| Crystal | Space group | Case | Functional | Remark | Result |
|---|---|---|---|---|---|
| hexagonal As1 Mn1 Ru1 | P-62m | under biaxial strain of +3% in the (0001) plane | PBE | - | density of states within about 0.2 eV of the Fermi energy 0.581 states/eV per atom; spin polarization near EF -71.11 %; largest local magnetic moment (spin contribution) 3.558 Bohr magnetons |
| Cl3 Cr1 | - | 2D form | LDA (VWN) | - | magnetic moment 0.8 μ_B/atom |
| tetragonal S3 W1 | P4/nmm | - | PBEsol | doubtful: it includes the strain energy of another functional's geometry | relative total energy (P6/mmm phase taken as zero) 12.94 meV per atom |
| rhombohedral Mg1 O2 Zn1 | R-3m | - | LDA | - | incompressibility 192 GPa |
| monoclinic Hf1 Mo1 Si6 Ti1 | P2 | - | PET-MAD-S 1.6 (machine-learned potential) | without LO-TO splitting | highest phonon wavenumber at q = 0 (without LO–TO splitting) 390 cm⁻¹ |
| monoclinic Ge2 S1 Se1 | C2/m | - | MACE-MPA-0 (machine-learned potential) | - | E_form -0.2 eV/atom |
| tetragonal Cs1 Re1 S4 | I41/amd | - | PBE0@PBE | - | calculated minimum direct band gap 2.695 eV |
| tetragonal As1 In4 P1 Sb2 | I-4 | under biaxial strain of -1.5% in the (001) plane | LDA | - | lattice parameter a 6.110 Å; unit cell dimension c 12.54 Å; calculated density 5.735 g/cm^3; nearest-neighbor distance averaged over all atoms 2.605 Å; smallest first-neighbour distance of arsenic 2.611 Å; largest As–ligand distance in the first coordination shell 2.611 Å |